Simulation summary

Compound & Space group & Theory & G$_{H}$ [GPa] & Modulus of elasticity (Hill average) [GPa] & Elastic modulus C$_{11}$ [GPa] & Elastic modulus C$_{12}$ [GPa] & Elastic modulus C$_{13}$ [GPa] \\
\hline
CsNa2BiSe4 & I-42m & vdW-DF-cx & 6.04 & 16.46 & 41.17 & 20.77 & 11.43 \\